Calculated properties

Sr4SSe3 (space group P4/mmm) was studied in HLE16 (remark: doubtful), where its mean electron effective mass equals 0.52 m_e.
Within r2SCAN+D4, AgCuF6 (space group R-3) (remark: doubtful) is found to have a mean electron effective mass of 2.02 m_e.
Within DFT (PBEsol), GaAlB2P4 (space group Amm2) (remark: doubtful) is found to have a mean electron effective mass of 0.48 m_e.
Within hybrid DFT (HSE06), Cu2ZnSiSe2Te2 (space group C2) is found to have a mean electron effective mass of 0.13 m_e.
Within r2SCAN-L, CdBi2HfO6 (space group R3) is found to have a mean electron effective mass of 0.87 m_e.
Within TPSS, LiAg2SO4F (space group P-42m) is found to have a mean electron effective mass of 0.48 m_e.
Within TASK, ScAsS3 (space group R3c) is found to have a mean electron effective mass of 1.59 m_e.
Sr2ZnTeO6 (space group C2/m) was studied in DFT (r2SCAN), where its mean electron effective mass equals 0.36 m_e.
Al5As2Sb3 (space group R3m) was studied in DFT (PBEsol), where its mean electron effective mass equals 0.10 m_e.
Within hybrid DFT (HSE06), Y2Ga3N5 (space group Imm2) is found to have a mean electron effective mass of 0.81 m_e.
Within DFT (PBEsol), InGa4Al3N8 (space group R3m) is found to have a mean electron effective mass of 0.21 m_e.
Within hybrid DFT (HSE06), Al2InGaNSb3 (space group Amm2) (remark: doubtful) is found to have a mean electron effective mass of 0.58 m_e.
Hf3S5Se (space group Cm) was studied in rVV10 (remark: doubtful), where its mean electron effective mass equals 0.60 m_e.
Within r2SCAN+D3(BJ), SrHOBr (space group P6_3mc) is found to have a mean electron effective mass of 0.36 m_e.
Within DFT (r2SCAN), MgPbF6 (space group Fm-3m) is found to have a mean electron effective mass of 0.65 m_e.
Within TASK, Li2Al2SeTe3 (space group C2) is found to have a mean electron effective mass of 0.39 m_e.